Computed values

DFT (r2SCAN) gives brittle cleavage parallel to the (101) crystallographic plane of MoSi₂ (space group I4/mmm, #139) (crystal structure: C11b) (remark: this method missed its lab check; leaves out plastic flow and lattice trapping) a Griffith K_Ic for the least tough crack-front direction of 1.44 MPa m^0.5 and a maximum Griffith mode-I fracture toughness over crack-front directions of 1.45 MPa m^0.5. DFT (r2SCAN) predicts that brittle cleavage parallel to the (100) crystallographic plane of MgO (space group Fm3̄m, #225) (remark: this method missed its lab check; leaves out plastic flow and lattice trapping) has a critical mode-I stress intensity factor from the Griffith criterion of 0.85 MPa m^0.5. DFT (r2SCAN) predicts that cleavage on the (110) plane of GaP (space group F-43m) (remark: this method missed its lab check; leaves out plastic flow and lattice trapping) has a Griffith K_Ic for the least tough crack-front direction of 0.51 MPa m^0.5 and a maximum Griffith mode-I fracture toughness over crack-front directions of 0.54 MPa m^0.5.